Na2MgSnSe4 (I-42m); hybrid DFT (HSE06); theoretical energy band gap: 2.53 eV
CrRuRh2InAs12 (P-1, no. 2); DFT (r2SCAN); theoretical energy band gap: 0.00 eV
ScAlSe3 (C2/m, no. 12); DFT (r2SCAN); theoretical energy band gap: 1.38 eV
Dy2CF2 (R-3m, no. 166); hybrid DFT (HSE06) (remark: 4f levels left out); theoretical energy band gap: 1.66 eV
Ag2HgSnSe3S (Cm, no. 8); hybrid DFT (HSE06); theoretical energy band gap: 0.60 eV
NaMgAuSnO4 (P21/c, no. 14); hybrid DFT (HSE06); theoretical energy band gap: 1.66 eV
Tl2Nb2O7 (Fd-3m, no. 227); hybrid DFT (HSE06); theoretical energy band gap: 0.00 eV
Ir2AgSn (Fm-3m, no. 225); DFT (r2SCAN); theoretical energy band gap: 0.00 eV
ScIrO4 (P21/c); DFT (r2SCAN); theoretical energy band gap: 0.25 eV
Sr7HgTa32O88 (C2, no. 5); hybrid DFT (HSE06); theoretical energy band gap: 4.98 eV
Y2BiGaO7 (Imma, no. 74); hybrid DFT (HSE06); theoretical energy band gap: 2.35 eV
La7Ni17 (I-42m, no. 121); DFT (r2SCAN); theoretical energy band gap: 0.00 eV
Be2B2PN5 (C2, no. 5); TASK; theoretical energy band gap: 4.73 eV
Be2BPN4 (I-4, no. 82); DFT (r2SCAN); theoretical energy band gap: 4.39 eV
Bi7Ta3O18 (P1); hybrid DFT (HSE06); theoretical energy band gap: 3.66 eV
SrCuSbS3 (Pmn21, no. 31); an optimally tuned hybrid with spin-orbit coupling; theoretical energy band gap: 2.30 eV
Zn3In2O6 (R3m); hybrid DFT (HSE06); theoretical energy band gap: 2.23 eV [experiment: Zn3In2O6 (lamellar, wurtzite-type ZnO slabs interspersed with InO3 lamella, R-3m): band gap 2.6 eV]
SrCd3B8O16 (P63, no. 173); hybrid DFT (HSE06); theoretical energy band gap: 5.52 eV
Ca3MoO6 (R3, no. 146); hybrid DFT (HSE06); theoretical energy band gap: 4.12 eV
CsRbTe2 (Pmc21, no. 26); G0W0 with spin-orbit coupling; theoretical energy band gap: 2.35 eV
LiMn14S14I (I-4, no. 82); hybrid DFT (HSE06); theoretical energy band gap: 3.41 eV
KY2AgTe4 (Cmcm, no. 63); hybrid DFT (HSE06); theoretical energy band gap: 1.42 eV
Ba9Bi2Te6 (Cmcm); hybrid DFT (HSE06); theoretical energy band gap: 1.23 eV
Ti2CuAuSi2 (P-4m2, no. 115); DFT (r2SCAN); theoretical energy band gap: 0.00 eV